Computed values

We ran r2SCAN meta-GGA on the 197Au Mössbauer spectrum of Au6Zn8Ge in R-3 and found that its quadrupole splitting (Au) is -0.69 mm/s, its field gradient Vzz (Au) is -6.02 ×10²¹ V/m² and its field gradient's asymmetry (Au) is 0.70.
We ran r2SCAN+SOC on hexagonal V2Fe3Si in P63/mmc and found that its orbital moments (spins along c, Fe) is 0.041 μB and its orbital moments (spins along a, Fe) is 0.043 μB.
When tetragonal Co5Pt in P4/mmm is calculated with r2SCAN meta-GGA, the shear modulus is 94.8 GPa, the Young's modulus is 248 GPa and the universal anisotropy index is 2.1.
We ran r2SCAN meta-GGA on Nb4WMn5 in P4/mmm and found that its energy above hull is 128 meV/atom.
When monoclinic La2AuSn2 in C2/m is calculated with r2SCAN meta-GGA, the mean field temperature is 268 K and the Curie Weiss temperature is 266 K.
We ran r2SCAN with HSE06 band edges on W on Zr's site in HfZrO4 in Cmmm (remark: further charges may be stable) and found that its zero phonon line (hole capture at charge +1) is 3.21 eV, its relaxation energy (hole capture at charge +1) is 1.13 eV, its mean phonon energy (hole capture at charge +1) is 80 meV, its emission peak if radiative (hole capture at charge +1) is 2.08 eV and its emission width at 300 K (hole capture at charge +1) is 0.74 eV.
We ran r2SCAN+SOC on tetragonal Ta2MnNi9 in P4/mmm and found that its orbital moments (spins along c, Mn) is 0.017 μB and its orbital moments (spins along a, Mn) is 0.016 μB.
We ran HSE06 hybrid DFT on I-42d CdGeAs2 (101) on top of I-42d AgAlSe2 (101), coincidence cell 2 (remark: this method missed its lab check) and found that its valence offset (film less substrate) is 0.68 eV.